| Compound | Symmetry | Method | Remark | Electron effective mass m* [mₑ] |
|---|---|---|---|---|
| BAl₂P₂As | P3m1 | WC | doubtful | 0.20 |
| SrO₃ | Aea2 | BLYP | - | 1.30 |
| TiMnCu₂S₂Se₂ | Fmm2 | r²SCAN+rVV10 | not the ground state; doubtful | 0.79 |
| IrRuTaMg | F4̄3m | HSEsol | - | 0.11 |
| NbTaGa₂O₈ | Cm | r²SCAN | doubtful | 1.80 |
| Na₄Br₃F | Pm3̄m | DFT-LDA | - | 0.35 |
| SnRbH | P2₁/m | GGA-PBEsol | - | 0.14 |
| Ca3Mg2Cu2As4 | P-3m1 | GGA-PBEsol | doubtful: the gap is so narrow that the bands may be inverted | 0.39 |